Relaxed structures from a DFT study of one He atom in amorphous Y2Si2O7

They can include metastable forms, forms that only their symmetry keeps from distorting, and reference structures, such as a clean host or a free molecule. Many lattices were held, and may come from another functional. Learned potentials proposed many of the starting structures, and made any amorphous part.

A cell of the film with one added He (1 He, 70 O, 20 Si and 20 Y atoms), relaxed in r2SCAN+rVV10:
111
Lattice="11.143 0.1058 -0.0613 0.1051 11.2073 -0.0547 -0.059 -0.0543 11.3881" pbc="T T T"
O 6.734 6.347 -0.041
O 10.943 0.254 0.101
O 3.389 1.558 0.142
Y 4.832 4.758 0.121
Si 10.196 7.124 0.054
He 5.2 10.8 0.073
O 10.341 5.568 0.461
O 7.668 1.238 0.792
O 8.114 3.913 0.942
Y 2.312 8.148 0.894
O 2.093 5.879 1.045
O 1.055 2.227 1.171
O 5.634 2.916 1.224
O 9.914 8.171 1.286
O 6.064 8.491 1.268
Si 7.219 2.676 1.43
Y 9.317 10.943 1.375
Si 2.681 2.064 1.455
Si 6.529 6.897 1.471
Y 10.239 3.704 1.74
O 3.137 3.636 1.829
O 5.398 5.93 2.094
O 3.713 9.417 2.126
Si 2.242 4.948 2.359
O 7.878 6.916 2.397
Si 5.295 9.361 2.449
O 9.607 1.701 2.595
O 3.017 1.116 2.723
Si 9.047 8.004 2.669
O 0.802 4.423 2.868
O 1.297 8.291 2.947
O 8.489 9.493 2.933
O 5.924 10.784 2.901
O 7.218 2.857 3.137
O 0.216 10.945 3.081
Y 5.1 1.706 3.292
O 2.959 5.672 3.567
Y 2.233 10.339 3.7
Si 10.411 1.011 3.817
O 9.414 4.351 3.784
O 10.078 7.47 3.793
O 5.551 8.4 3.776
Si 8 3.789 4.323
Y 4.909 5.43 4.298
Si 0.442 7.862 4.256
O 0.255 2.055 4.562
O 4.331 3.181 4.648
Y 7.519 10.402 4.749
O 9.438 0.31 4.923
O 6.985 4.879 4.949
Y 0.228 4.571 4.968
O 6.175 1.183 5.223
O 1.016 6.637 5.191
Si 4.948 8.514 5.313
O 3.369 8.899 5.292
O 0.572 9.11 5.337
O 2.328 0.517 5.395
O 8.328 2.701 5.508
Si 1.336 1.686 5.792
O 2.018 3.21 5.949
O 5.158 7.032 5.879
O 8.79 9.017 5.87
O 5.786 9.698 6.014
Si 3.724 3.28 6.17
Si 7.156 1.924 6.293
O 4.239 4.748 6.583
Y 1.999 7.939 6.727
Y 10.447 10.584 6.731
O 10.414 4.091 6.784
O 9.917 6.694 6.892
O 0.374 1.265 7.014
Si 8.921 8.019 7.134
O 7.527 0.666 7.244
O 3.957 2.098 7.24
O 6.492 3.101 7.269
Y 6.244 5.61 7.306
Y 5.28 11.172 7.587
Si 9.815 5.279 7.706
O 7.511 7.531 7.723
O 8.284 5.04 8.141
O 1.219 9.636 8.105
O 9.76 8.927 8.173
O 2.436 6.471 8.433
Y 10.363 2.439 8.521
O 3.571 8.696 8.52
O 3.379 11.182 8.738
O 9.834 0.337 8.814
Si 6.569 2.897 8.913
O 5.273 6.796 8.902
O 10.65 5.005 9.102
Si 2.537 9.881 9.081
O 6.408 10.085 9.086
Si 3.746 7.167 9.162
O 5.693 1.603 9.325
O 8.127 2.624 9.319
Y 3.283 2.08 9.49
O 6.122 4.25 9.656
Y 7.748 0.368 9.777
O 1.063 1.781 9.808
Y 7.072 8.192 9.81
Y 10.794 9.765 9.904
O 3.116 4.147 10.208
Y 1.448 5.467 10.241
O 8.973 7.095 10.332
Y 8.461 4.826 10.408
O 2.017 9.633 10.58
O 3.47 7.024 10.749
O 0.395 7.533 10.884
O 8.702 9.905 10.85
O 10.186 2.768 10.962
Si 0.249 1.588 11.204

A cell of the film with one added He (1 He, 70 O, 20 Si and 20 Y atoms), relaxed in r2SCAN+rVV10:
111
Lattice="11.143 0.1058 -0.0613 0.1051 11.2073 -0.0547 -0.059 -0.0543 11.3881" pbc="T T T"
O 6.718 6.35 -0.054
Si 10.204 7.127 0.049
O 10.939 0.263 0.103
Y 4.829 4.767 0.122
O 3.404 1.531 0.155
O 10.344 5.574 0.461
O 7.671 1.242 0.775
O 8.111 3.916 0.941
Y 2.315 8.147 0.892
O 2.1 5.873 1.042
O 1.062 2.227 1.168
O 5.634 2.925 1.226
O 9.944 8.192 1.275
O 6.07 8.502 1.255
Si 7.218 2.673 1.422
Y 9.316 10.947 1.373
Si 2.686 2.053 1.458
Si 6.531 6.906 1.458
Y 10.234 3.706 1.737
O 3.138 3.628 1.829
O 5.404 5.944 2.098
O 3.719 9.425 2.114
O 7.903 6.923 2.348
Si 2.24 4.939 2.355
Si 5.301 9.374 2.437
O 9.618 1.699 2.59
Si 9.063 8.013 2.648
O 3.013 1.113 2.734
O 0.797 4.422 2.861
O 1.311 8.285 2.949
O 8.492 9.492 2.932
O 5.935 10.796 2.883
O 7.232 2.82 3.129
O 0.224 10.94 3.076
Y 5.1 1.706 3.292
O 2.951 5.66 3.568
Y 2.238 10.337 3.702
Si 10.422 1.007 3.813
O 9.406 4.341 3.789
O 10.083 7.476 3.781
O 5.557 8.418 3.767
Si 7.999 3.754 4.322
Y 4.9 5.415 4.296
Si 0.447 7.861 4.253
O 0.264 2.051 4.559
O 4.32 3.172 4.651
Y 7.528 10.409 4.752
O 9.449 0.308 4.919
O 6.952 4.812 4.942
He 7.696 7.117 4.878
Y 0.233 4.564 4.965
O 6.172 1.182 5.226
O 1.012 6.633 5.193
Si 4.954 8.513 5.305
O 3.375 8.893 5.292
O 0.579 9.109 5.334
O 2.327 0.51 5.404
O 8.338 2.677 5.514
Si 1.339 1.683 5.795
O 5.169 7.026 5.861
O 8.813 9.065 5.908
O 2.017 3.208 5.955
O 5.794 9.692 6.014
Si 3.722 3.276 6.176
Si 7.151 1.922 6.3
O 4.236 4.747 6.584
Y 1.998 7.939 6.727
Y 10.457 10.588 6.738
O 10.408 4.103 6.78
O 9.908 6.707 6.891
O 0.372 1.273 7.016
O 3.958 2.098 7.247
Si 8.926 8.039 7.153
O 7.513 0.663 7.254
O 6.493 3.104 7.27
Y 6.238 5.61 7.306
Y 5.278 11.168 7.59
Si 9.81 5.29 7.702
O 7.51 7.548 7.726
O 8.279 5.05 8.138
O 1.219 9.638 8.105
O 9.773 8.925 8.199
O 2.435 6.469 8.432
Y 10.362 2.447 8.521
O 3.568 8.695 8.52
O 3.376 11.182 8.735
O 9.833 0.344 8.816
Si 6.569 2.901 8.914
O 5.271 6.799 8.893
O 10.644 5.014 9.099
Si 2.537 9.88 9.081
O 6.387 10.093 9.113
Si 3.744 7.165 9.16
O 5.693 1.608 9.328
O 8.127 2.631 9.32
Y 3.293 2.071 9.503
O 6.119 4.255 9.655
Y 7.744 0.373 9.782
O 1.067 1.783 9.809
Y 7.066 8.198 9.817
Y 10.799 9.774 9.913
O 3.116 4.139 10.213
Y 1.447 5.46 10.238
O 8.967 7.099 10.342
Y 8.457 4.833 10.406
O 2.017 9.634 10.581
O 3.475 7.021 10.748
O 0.403 7.527 10.871
O 8.701 9.909 10.851
O 10.191 2.778 10.96
Si 0.251 1.594 11.203

A cell of the film with one added He (1 He, 70 O, 20 Si and 20 Y atoms), relaxed in r2SCAN+rVV10:
111
Lattice="11.143 0.1058 -0.0613 0.1051 11.2073 -0.0547 -0.059 -0.0543 11.3881" pbc="T T T"
O 6.734 6.357 -0.042
O 10.938 0.248 0.101
Y 4.842 4.774 0.126
Si 10.198 7.126 0.057
O 3.405 1.517 0.168
O 10.344 5.571 0.463
O 7.669 1.246 0.779
O 8.12 3.919 0.933
Y 2.311 8.151 0.895
O 2.105 5.878 1.053
O 1.06 2.212 1.174
O 5.64 2.93 1.219
O 9.919 8.178 1.287
O 6.07 8.506 1.256
Si 7.224 2.683 1.422
Y 9.309 10.939 1.37
Si 2.684 2.048 1.466
Si 6.53 6.912 1.468
Y 10.24 3.699 1.734
O 3.14 3.622 1.835
O 5.395 5.952 2.095
O 3.716 9.426 2.117
Si 2.248 4.937 2.361
O 7.879 6.923 2.393
Si 5.299 9.379 2.436
O 9.605 1.692 2.588
O 3.013 1.115 2.747
Si 9.051 8.008 2.669
O 0.802 4.419 2.857
O 8.489 9.494 2.933
O 5.937 10.801 2.872
O 1.303 8.28 2.951
O 7.227 2.858 3.13
O 0.208 10.928 3.076
Y 5.109 1.71 3.278
O 2.96 5.65 3.579
Y 2.229 10.331 3.699
Si 10.407 0.999 3.809
O 9.421 4.344 3.782
O 10.078 7.468 3.792
O 5.562 8.431 3.771
Si 8.005 3.787 4.321
Y 4.919 5.428 4.293
Si 0.443 7.855 4.257
O 0.255 2.038 4.549
O 4.373 3.182 4.649
Y 7.513 10.399 4.745
O 9.433 0.306 4.92
O 6.994 4.881 4.944
Y 0.237 4.561 4.958
O 6.181 1.18 5.214
O 1.013 6.63 5.195
Si 4.95 8.517 5.307
O 3.367 8.881 5.287
O 0.57 9.104 5.337
O 2.32 0.487 5.406
O 8.331 2.701 5.509
Si 1.342 1.676 5.776
O 2.038 3.194 5.874
O 5.18 7.034 5.863
O 8.784 9.021 5.87
O 5.776 9.704 6.018
Si 3.733 3.279 6.156
Si 7.153 1.924 6.29
O 4.227 4.754 6.577
Y 1.993 7.937 6.731
Y 10.451 10.59 6.729
O 10.429 4.106 6.789
O 9.914 6.705 6.898
O 0.38 1.284 7.01
Si 8.916 8.027 7.137
O 7.515 0.669 7.249
O 3.942 2.109 7.245
O 6.486 3.104 7.261
Y 6.24 5.617 7.305
Y 5.275 11.177 7.591
Si 9.811 5.288 7.706
O 7.508 7.542 7.733
He 1.67 3.928 8.127
O 8.278 5.043 8.128
O 1.214 9.641 8.102
O 9.757 8.939 8.17
O 2.431 6.474 8.445
Y 10.368 2.441 8.526
O 3.565 8.7 8.518
O 3.374 11.188 8.738
O 9.834 0.344 8.812
Si 6.571 2.907 8.906
O 5.267 6.803 8.899
O 10.627 5.022 9.116
Si 2.532 9.886 9.079
O 6.386 10.099 9.111
Si 3.742 7.174 9.166
O 5.693 1.616 9.325
O 8.128 2.633 9.314
Y 3.302 2.074 9.52
O 6.123 4.262 9.647
Y 7.743 0.378 9.78
O 1.074 1.771 9.816
Y 7.067 8.204 9.819
Y 10.79 9.765 9.902
O 3.122 4.138 10.254
Y 1.449 5.462 10.257
O 8.973 7.106 10.338
Y 8.462 4.838 10.399
O 2.01 9.633 10.577
O 3.473 7.03 10.754
O 8.695 9.907 10.845
O 0.399 7.529 10.887
O 10.194 2.763 10.96
Si 0.254 1.578 11.206

A cell of the film with one added He (1 He, 70 O, 20 Si and 20 Y atoms), relaxed in r2SCAN+rVV10:
111
Lattice="11.143 0.1058 -0.0613 0.1051 11.2073 -0.0547 -0.059 -0.0543 11.3881" pbc="T T T"
O 6.736 6.358 -0.064
Si 10.2 7.134 0.036
O 10.899 0.286 0.054
O 3.386 1.524 0.138
Y 4.837 4.782 0.094
O 10.34 5.58 0.449
O 7.665 1.257 0.766
O 8.112 3.929 0.923
Y 2.327 8.149 0.867
O 2.104 5.886 1.018
O 1.052 2.22 1.151
O 5.629 2.937 1.2
O 6.088 8.509 1.241
O 9.917 8.19 1.261
He 1.826 10.666 1.266
Si 2.681 2.067 1.439
Si 7.214 2.693 1.407
Si 6.538 6.91 1.448
Y 9.303 10.954 1.355
Y 10.233 3.715 1.724
O 3.134 3.641 1.796
O 5.398 5.956 2.074
O 3.74 9.401 2.118
Si 2.244 4.953 2.332
O 7.888 6.921 2.371
Si 5.322 9.377 2.426
O 9.597 1.709 2.581
Si 9.052 8.014 2.645
O 3.015 1.141 2.725
O 0.803 4.43 2.84
O 1.304 8.293 2.915
O 8.491 9.5 2.915
O 5.942 10.81 2.856
O 7.213 2.872 3.116
O 0.193 10.946 3.084
Y 5.101 1.717 3.271
O 2.963 5.671 3.542
Y 2.231 10.342 3.681
Si 10.395 1.019 3.808
O 9.415 4.355 3.769
O 10.084 7.473 3.764
O 5.606 8.441 3.766
Si 0.449 7.863 4.222
Si 7.998 3.796 4.306
Y 4.911 5.43 4.277
O 0.248 2.061 4.545
O 4.338 3.189 4.635
Y 7.511 10.402 4.728
O 9.419 0.325 4.917
Y 0.232 4.573 4.944
O 6.988 4.891 4.931
O 6.171 1.187 5.2
O 1.021 6.637 5.158
O 3.381 8.902 5.249
Si 4.961 8.525 5.289
O 0.583 9.11 5.303
O 2.323 0.516 5.376
O 8.32 2.709 5.492
Si 1.336 1.69 5.77
O 5.16 7.038 5.847
O 8.794 9.022 5.845
O 2.019 3.213 5.925
O 5.786 9.705 6.012
Si 3.724 3.289 6.155
Si 7.145 1.931 6.275
O 4.235 4.76 6.563
Y 2.011 7.935 6.687
Y 10.455 10.582 6.702
O 10.414 4.098 6.76
O 9.918 6.701 6.864
O 0.374 1.269 6.992
Si 8.92 8.024 7.108
O 7.503 0.677 7.237
O 3.954 2.11 7.228
O 6.485 3.113 7.249
Y 6.248 5.618 7.283
Y 5.276 11.18 7.576
Si 9.818 5.289 7.681
O 7.511 7.541 7.7
O 8.288 5.048 8.119
O 9.757 8.931 8.149
O 1.214 9.633 8.053
O 2.441 6.476 8.405
Y 10.358 2.444 8.486
O 3.573 8.702 8.476
O 3.361 11.19 8.702
O 9.826 0.342 8.779
Si 6.567 2.91 8.893
O 5.277 6.808 8.874
Si 2.528 9.88 9.031
O 10.656 5.02 9.076
Si 3.75 7.177 9.129
O 6.386 10.1 9.096
O 5.687 1.62 9.312
O 8.125 2.633 9.297
Y 3.287 2.075 9.486
O 6.125 4.267 9.632
Y 7.741 0.38 9.76
O 1.058 1.799 9.785
Y 7.076 8.203 9.794
Y 10.784 9.771 9.876
O 3.119 4.145 10.194
Y 1.454 5.473 10.212
O 8.979 7.105 10.311
Y 8.472 4.833 10.386
O 2.004 9.616 10.522
O 3.478 7.031 10.718
O 8.694 9.909 10.826
O 10.188 2.809 10.936
O 0.401 7.536 10.867
Si 0.236 1.613 11.175

A cell of the film with one added He (1 He, 70 O, 20 Si and 20 Y atoms), relaxed in r2SCAN+rVV10:
111
Lattice="11.143 0.1058 -0.0613 0.1051 11.2073 -0.0547 -0.059 -0.0543 11.3881" pbc="T T T"
O 11.01 0.366 -0.002
O 6.754 6.367 -0.031
Si 10.215 7.12 0.044
O 3.257 1.499 0.15
Y 4.893 4.77 0.137
O 10.311 5.576 0.497
O 7.696 1.251 0.809
Y 2.336 8.095 0.885
O 8.047 3.949 0.994
O 2.056 5.827 1.013
O 1 2.318 1.219
O 5.608 2.865 1.256
O 9.964 8.193 1.268
O 6.08 8.509 1.264
Y 9.404 11 1.361
Si 2.625 2.063 1.48
Si 7.202 2.667 1.46
Si 6.56 6.921 1.48
Y 10.191 3.759 1.802
O 3.129 3.618 1.858
O 5.448 5.94 2.117
O 3.722 9.408 2.124
Si 2.231 4.942 2.354
O 7.915 6.961 2.391
Si 5.305 9.375 2.441
O 9.602 1.728 2.64
Si 9.088 8.049 2.648
O 2.973 1.113 2.741
O 0.796 4.449 2.911
O 1.32 8.28 2.936
O 8.538 9.543 2.909
O 5.921 10.804 2.893
O 0.211 10.966 3.073
O 7.201 2.85 3.171
Y 5.065 1.705 3.301
O 2.984 5.724 3.504
Y 2.237 10.327 3.695
Si 10.417 1.022 3.843
O 9.392 4.355 3.844
O 10.098 7.493 3.783
O 5.594 8.425 3.774
Si 0.47 7.849 4.246
Y 4.9 5.423 4.291
Si 7.978 3.773 4.363
O 0.258 2.058 4.599
O 4.317 3.19 4.666
Y 7.533 10.415 4.736
O 9.463 0.312 4.959
Y 0.215 4.563 5.002
O 6.968 4.872 4.984
O 6.154 1.181 5.227
O 1.034 6.614 5.178
Si 4.976 8.525 5.303
O 3.401 8.92 5.277
O 0.624 9.09 5.326
O 2.332 0.512 5.394
O 8.301 2.687 5.552
Si 1.355 1.684 5.814
O 5.139 7.033 5.868
O 8.816 9.029 5.86
O 2.016 3.217 5.968
O 5.821 9.689 6.027
Si 3.72 3.285 6.193
Si 7.108 1.918 6.32
O 4.227 4.759 6.595
Y 2.08 7.869 6.704
Y 10.509 10.543 6.717
O 10.386 4.092 6.804
O 9.908 6.688 6.878
O 0.417 1.256 7.054
Si 8.927 8.026 7.122
O 7.457 0.663 7.28
O 3.942 2.095 7.257
O 6.458 3.108 7.294
Y 6.261 5.601 7.275
Y 5.283 11.13 7.625
Si 9.797 5.294 7.722
O 7.511 7.541 7.696
O 1.285 9.494 8.076
O 8.27 5.046 8.161
O 9.772 8.921 8.17
Y 10.317 2.457 8.479
O 2.472 6.434 8.464
O 3.661 8.64 8.535
O 9.832 0.332 8.767
O 3.36 11.142 8.754
Si 6.563 2.885 8.937
O 5.316 6.733 8.91
O 10.631 5.021 9.113
Si 2.587 9.784 9.076
O 6.408 10.067 9.144
Si 3.792 7.106 9.19
He 0.972 0.196 9.256
O 8.128 2.599 9.299
O 5.679 1.596 9.353
Y 3.296 2.075 9.513
O 6.167 4.226 9.721
Y 7.765 0.354 9.781
Y 7.072 8.145 9.8
O 1.026 2.219 9.863
Y 10.814 9.751 9.901
O 3.224 4.145 10.206
Y 1.467 5.364 10.227
O 8.984 7.097 10.329
Y 8.483 4.792 10.435
O 2.049 9.548 10.571
O 3.55 6.981 10.784
O 0.421 7.483 10.859
O 8.783 9.937 10.861
O 10.064 2.828 11.036
Si 0.216 1.755 11.212

A cell of the film with one added He (1 He, 70 O, 20 Si and 20 Y atoms), relaxed in r2SCAN+rVV10:
111
Lattice="11.1059 0.0941 0.065 0.0935 11.8725 0.4058 0.0668 0.4114 10.7812" pbc="T T T"
O 9.555 2.593 0.594
O 4.829 3.942 0.639
Si 3.209 4.088 0.623
O 8.629 8.969 0.655
O 8.713 6.23 0.757
O 0.077 7.158 0.803
O 2.336 2.763 0.999
O 6.943 1.868 1.138
Si 8.113 2.982 1.089
Si 10.304 5.894 1.133
O 4.335 10.145 1.062
O 0.829 0.503 1.197
Si 5.197 11.464 1.478
Y 6.396 5.398 1.586
O 2.704 5.283 1.663
Si 3.156 6.877 1.744
Si 1.079 10.751 1.653
O 6.756 11.14 1.744
O 10.891 9.912 2.013
O 4.755 7.033 2.102
Y 8.739 10.471 2.34
O 4.607 0.337 2.457
O 7.965 3.849 2.464
Y 2.457 1.027 2.706
O 10.322 5.582 2.69
O 2.289 7.852 2.72
O 9.102 0.68 2.754
O 2.117 10.65 2.891
Y 6.793 0.966 3.135
Y 0.138 7.492 3.253
O 9.164 8.585 3.423
O 5.285 4.802 3.474
O 7.411 6.497 3.484
O 0.23 2.09 3.631
O 3.32 2.827 3.669
Si 9.967 1.313 3.986
O 1.357 5.713 4.096
Si 4.691 3.54 4.234
Y 9.063 4.53 4.278
Si 8.342 7.544 4.307
Y 3.016 9.365 4.373
O 7.341 10.833 4.426
O 5.704 2.276 4.523
Y 5.356 6.859 4.49
O 5.16 9.211 4.542
O 8.855 2.231 4.804
Y 1.514 3.631 4.795
O 9.452 6.715 5.142
O 3.336 7.197 5.168
O 2.826 11.729 5.245
Si 6.517 9.759 5.276
O 10.461 11.906 5.33
Si 1.877 6.515 5.411
O 7.341 8.306 5.366
O 0.816 7.771 5.522
O 4.175 3.92 5.735
O 10.708 4.152 5.919
O 7.549 4.429 5.853
Y 4.275 1.66 6.235
O 1.98 2.171 6.435
O 1.97 5.297 6.49
O 5.595 6.152 6.581
O 2.536 9.595 6.667
Si 2.366 11.268 6.727
O 6.197 10.222 6.789
Y 7.973 2.462 6.916
Si 10.44 11.433 6.871
Si 6.908 5.329 7.048
O 6.163 0.863 7.105
Y 10.005 7.819 7.149
O 9.899 9.952 7.052
O 0.88 11.46 7.324
O 9.494 0.683 7.374
Si 10.841 4.399 7.503
Y 3.859 5.142 7.623
O 8.016 6.32 7.675
O 3.435 11.898 7.746
Si 2.088 2.44 8.03
O 9.48 3.724 8.131
O 6.38 4.163 8.11
O 10.842 5.933 8.093
O 2.957 7.191 8.085
Si 2.406 8.711 8.088
Si 6.389 11.187 8.106
O 3.686 2.852 8.203
He 5.651 8.125 8.234
O 0.943 3.6 8.343
O 0.84 8.515 8.617
O 7.869 10.97 8.759
O 7.818 1.666 9.083
O 3.231 9.565 9.139
O 1.703 1.404 9.198
O 5.428 10.754 9.302
Si 8.806 12.202 9.273
Y 8.915 5.409 9.415
O 9.269 7.909 9.408
Y 1.439 6.567 9.779
O 2.91 4.97 9.862
Y 3.323 11.64 9.941
Y 5.951 2.789 9.984
Y 10.785 9.705 10.431
O 9.859 11.718 10.361
Y 4.875 8.924 10.521
O 4.771 1.056 10.634
O 6.716 7.631 10.627
Y 0.512 2.641 10.699
O 7.479 4.417 10.74
Si 8.278 8.043 10.698
O 10.924 5.269 10.796
O 3.064 7.707 10.963
O 1.573 10.653 10.957

A cell of the film with one added He (1 He, 70 O, 20 Si and 20 Y atoms), relaxed in r2SCAN+rVV10:
111
Lattice="11.1059 0.0941 0.065 0.0935 11.8725 0.4058 0.0668 0.4114 10.7812" pbc="T T T"
O 9.546 2.604 0.577
O 4.819 3.944 0.636
Si 3.198 4.084 0.625
O 8.647 8.978 0.65
O 8.709 6.236 0.752
O 0.074 7.163 0.8
O 2.329 2.759 1.01
O 6.941 1.868 1.135
Si 8.106 2.987 1.083
Si 10.3 5.901 1.13
O 4.326 10.151 1.074
O 0.828 0.501 1.197
Si 5.195 11.469 1.485
Y 6.393 5.403 1.591
O 2.7 5.28 1.669
Si 3.153 6.874 1.744
Si 1.081 10.75 1.655
O 6.753 11.138 1.75
O 10.894 9.911 2.015
O 4.752 7.034 2.101
Y 8.741 10.475 2.334
O 4.608 0.345 2.461
O 7.962 3.85 2.46
Y 2.457 1.027 2.709
O 10.316 5.588 2.685
O 2.286 7.853 2.717
O 9.101 0.679 2.753
O 2.116 10.651 2.896
Y 6.795 0.968 3.14
Y 0.134 7.498 3.247
O 9.158 8.59 3.418
O 5.284 4.804 3.475
O 7.408 6.5 3.478
O 0.228 2.089 3.63
O 3.325 2.824 3.674
Si 9.964 1.313 3.986
O 1.348 5.713 4.089
Si 4.694 3.541 4.237
Y 9.063 4.531 4.274
Si 8.34 7.545 4.301
Y 3.01 9.361 4.376
O 7.328 10.841 4.447
O 5.71 2.28 4.53
Y 5.358 6.859 4.501
O 5.154 9.21 4.555
O 8.85 2.232 4.8
Y 1.512 3.631 4.789
O 9.451 6.719 5.137
O 3.333 7.189 5.163
O 2.826 11.731 5.247
Si 6.512 9.754 5.29
O 10.456 11.908 5.332
Si 1.871 6.514 5.404
O 7.338 8.302 5.361
O 0.816 7.775 5.515
O 4.178 3.922 5.736
O 7.546 4.439 5.84
O 10.706 4.15 5.911
Y 4.276 1.657 6.235
O 1.981 2.17 6.431
O 1.96 5.294 6.48
O 5.593 6.158 6.596
O 2.532 9.597 6.668
Si 2.363 11.27 6.728
O 6.201 10.186 6.816
Y 7.96 2.464 6.912
Si 10.435 11.435 6.874
Si 6.907 5.325 7.047
O 6.161 0.845 7.101
Y 10.002 7.82 7.149
O 9.896 9.953 7.057
O 0.876 11.463 7.325
O 9.489 0.685 7.376
Si 10.838 4.397 7.495
Y 3.844 5.14 7.613
O 8.013 6.313 7.683
O 3.432 11.898 7.748
Si 2.085 2.437 8.026
O 9.476 3.722 8.121
O 6.391 4.137 8.092
O 10.84 5.931 8.087
O 2.941 7.188 8.075
Si 2.406 8.711 8.087
Si 6.391 11.173 8.116
O 3.684 2.85 8.201
O 0.937 3.595 8.335
O 0.839 8.523 8.617
O 7.871 10.969 8.775
O 7.811 1.669 9.082
O 3.237 9.559 9.138
O 1.702 1.403 9.197
He 5.188 6.277 9.34
O 5.429 10.752 9.317
Si 8.805 12.209 9.277
Y 8.92 5.401 9.416
O 9.276 7.911 9.404
Y 1.432 6.57 9.777
O 2.882 4.957 9.867
Y 3.322 11.641 9.942
Y 5.946 2.788 9.981
Y 10.788 9.713 10.425
O 9.862 11.733 10.367
Y 4.871 8.933 10.538
O 4.768 1.056 10.637
O 6.722 7.666 10.63
Y 0.511 2.639 10.699
O 7.465 4.425 10.738
Si 8.285 8.055 10.694
O 10.92 5.274 10.794
O 3.062 7.701 10.962
O 1.577 10.652 10.959

A cell of the film with one added He (1 He, 70 O, 20 Si and 20 Y atoms), relaxed in r2SCAN+rVV10:
111
Lattice="11.1059 0.0941 0.065 0.0935 11.8725 0.4058 0.0668 0.4114 10.7812" pbc="T T T"
O 9.549 2.594 0.594
O 4.82 3.949 0.644
Si 3.2 4.094 0.631
O 8.608 8.963 0.642
O 8.699 6.231 0.756
O 0.065 7.16 0.807
O 2.33 2.769 1.017
O 4.34 10.135 1.048
O 6.939 1.869 1.142
Si 8.107 2.984 1.092
Si 10.292 5.897 1.131
O 0.826 0.508 1.188
Si 5.193 11.457 1.472
Y 6.388 5.402 1.586
Si 1.091 10.757 1.619
O 2.695 5.291 1.667
Si 3.148 6.885 1.745
O 6.753 11.139 1.738
O 10.902 9.92 1.982
O 4.747 7.039 2.102
Y 8.751 10.487 2.293
O 4.604 0.327 2.454
O 7.959 3.855 2.464
Y 2.462 1.026 2.696
O 10.317 5.572 2.685
O 2.273 7.852 2.725
O 9.099 0.676 2.772
O 2.159 10.655 2.831
Y 6.788 0.954 3.136
Y 0.133 7.461 3.273
O 9.165 8.598 3.399
O 5.281 4.804 3.473
O 7.4 6.51 3.466
O 0.217 2.091 3.633
O 3.328 2.817 3.71
Si 9.949 1.328 4.003
O 1.362 5.699 4.103
Si 4.708 3.541 4.248
Y 9.044 4.54 4.28
Si 8.338 7.558 4.28
Y 3.023 9.375 4.347
O 7.329 10.838 4.437
O 5.717 2.271 4.521
Y 5.353 6.857 4.506
He 0.29 9.843 4.482
O 5.155 9.211 4.553
O 8.84 2.257 4.808
Y 1.494 3.615 4.789
O 9.45 6.726 5.112
O 3.326 7.196 5.163
O 2.782 11.705 5.22
Si 6.516 9.755 5.284
Si 1.883 6.486 5.43
O 7.344 8.306 5.352
O 10.427 11.957 5.389
O 0.795 7.7 5.587
O 4.243 3.927 5.762
O 10.7 4.159 5.921
O 7.527 4.444 5.854
Y 4.284 1.667 6.237
O 1.992 2.173 6.436
O 1.999 5.254 6.488
O 5.6 6.198 6.617
O 2.512 9.585 6.65
Si 2.356 11.26 6.716
O 6.211 10.191 6.809
Y 7.964 2.472 6.924
Si 10.433 11.452 6.915
O 6.17 0.852 7.096
Si 6.908 5.353 7.057
Y 10.01 7.813 7.145
O 9.906 9.961 7.08
O 0.882 11.467 7.342
O 9.502 0.698 7.433
Si 10.838 4.397 7.506
Y 3.876 5.142 7.64
O 8.043 6.326 7.663
O 3.443 11.886 7.718
Si 2.092 2.443 8.031
O 9.476 3.722 8.133
O 6.386 4.189 8.127
O 10.848 5.929 8.097
O 2.948 7.181 8.079
Si 2.401 8.703 8.075
Si 6.395 11.178 8.108
O 3.693 2.849 8.21
O 0.936 3.591 8.344
O 0.841 8.515 8.624
O 7.87 10.977 8.778
O 7.792 1.679 9.098
O 3.243 9.556 9.113
O 1.711 1.405 9.199
O 5.429 10.754 9.303
Si 8.786 12.216 9.313
Y 8.909 5.404 9.415
O 9.279 7.901 9.407
Y 1.429 6.57 9.78
O 2.896 4.966 9.869
Y 3.329 11.636 9.92
Y 5.939 2.796 9.994
Y 10.773 9.703 10.425
O 9.81 11.725 10.43
Y 4.87 8.916 10.504
O 4.762 1.054 10.634
O 6.709 7.618 10.578
Y 0.51 2.648 10.699
O 7.471 4.419 10.745
Si 8.268 8.037 10.681
O 10.913 5.272 10.794
O 1.567 10.665 10.915
O 3.051 7.715 10.964
